Computed values

According to r2SCAN on HSE06 geometries, the Hg_Mg defect in periclase (magnesium monoxide) (charge +2, spin 1, about Oh symmetry, nucleus: Mg with 6 O at 2.03 to 2.13 Å, 4.29 Å from the atom with the most spin, mean of 6 alike) (remark: the isotropic part lacks core polarization) has an isotropic ²⁵Mg hyperfine coupling a of -0.14 MHz and an axial ²⁵Mg hyperfine coupling b (A∥ = a + 2b) of -0.26 MHz.